DFT results

## Ag2CdSiSe3S (Cm), (001) surface, ending in half a plane of Ag over Se, from the bulk band edges
r2SCAN+rVV10 results
EA: 4.29 eV

## YAgSn2Se4 (P2/m), (10-1) surface, ending in half a plane of AgSnSe2 over YSnSe2, from the bulk band edges
r2SCAN+rVV10 results
EA: 4.19 eV

## Zn2SnGeAs4 (I-4), (001) surface, ending in half a plane of As over ZnSn, from the bulk band edges
DFT-HSE06 results
EA: 4.35 eV

## Ge8Se7S (P-1), (-112) surface, ending in Se3S over 4 Se, from the bulk band edges
r2SCAN+rVV10 results
EA: 4.25 eV